DFT results

## GeSi3TiZr (C2), under biaxial strain of -1% in the (001) plane
DFT-PBEsol results
density of states within about 0.2 eV of the Fermi level: 0.340 states/eV per atom

## AlO3Y (R32)
DFT-PBE results
calculated smallest direct gap: 4.240 eV